DFT results

compound, space group, functional, remark, result
MnAl2Te4, P-42m, r2SCAN+rVV10, -, max. atomic moment 4.35 μB; volume magnetization μ_0M 0.00 T; energy change from FM to the most stable non-FM ordering -11 meV per magnetic atom
Ce-Ni-Hg compound CeNi4Hg, "F-43m, #216", r2SCAN, the magnetic order is undecided, max. atomic moment 0.10 μB; volume magnetization μ_0M 0.02 T; Fermi-level spin polarization magnitude 12 %; energy change from FM to the most stable non-FM ordering 0.0 meV per magnetic atom
CeNiBi, F-43m, r2SCAN, the magnetic order is undecided, max. atomic moment 0.93 μB; volume magnetization μ_0M 0.16 T; Fermi-level spin polarization magnitude 63 %; energy change from FM to the most stable non-FM ordering 1 meV per magnetic atom
Li-La-Mg compound Li12LaMg16, "I-43m, #217", r2SCAN, -, max. atomic moment 0.46 μB; volume magnetization μ_0M 0.00 T; Fermi-level spin polarization magnitude 0.0 %; energy change from FM to the most stable non-FM ordering -24.3 meV per magnetic atom
Ca2Sc3Ge2Si2, "P21/c, #14", PBE, -, max. atomic moment 0.16 μB; volume magnetization μ_0M 0.04 T; Fermi-level spin polarization magnitude 8 %; energy change from FM to the most stable non-FM ordering 7 meV per magnetic atom
Y2MgCoO6 (yttrium magnesium cobalt oxide), "P21/c, #14", r2SCAN+U, -, max. atomic moment 0.98 μB; volume magnetization μ_0M 0.00 T; energy change from FM to the most stable non-FM ordering -1 meV per magnetic atom
Nb2CoB2H, "P4/mbm, #127", r2SCAN, -, max. atomic moment 1.00 μB; volume magnetization μ_0M 0.00 T; Fermi-level spin polarization magnitude 0.0 %; energy change from FM to the most stable non-FM ordering -2 meV per magnetic atom
manganese uranate, "R-3m, #166", r2SCAN+U, -, max. atomic moment 4.29 μB; volume magnetization μ_0M 0.00 T; energy change from FM to the most stable non-FM ordering -3 meV per magnetic atom